Calculated properties

compound & space group & method & result \\
\hline
Rh2Bi5 & C2/c & r²SCAN+rVV10 & product of resistivity and electron mean free path along the least favourable axis 28.5 ×10⁻¹⁶ Ω m² \\
AmMoN3 & C2/c & r2SCAN & Mo magnetic moment 0.08 μB \\
Rb6InP3S14 & C2/c & r²SCAN+rVV10 & average partial charge on rubidium by Bader partitioning 0.83 e; average partial charge on indium by Bader partitioning 1.42 e; average partial charge on phosphorus by Bader partitioning 1.67 e; average partial charge on sulfur by Bader partitioning -0.82 e \\
Cs2EuBr2Cl2 & I4/mmm & r²SCAN+rVV10 & effective mass of electrons 0.53 m_e \\